Simulation summary

W2BiLiO8 (space group I-4); r2SCAN; wavenumber of the lowest-lying optical phonon at the Brillouin zone centre (negative if imaginary): -104.8 cm-1; average electronic part of the relative permittivity: 4.591; isotropically averaged refractive index n(λ → ∞): 2.143; ne − no: -0.063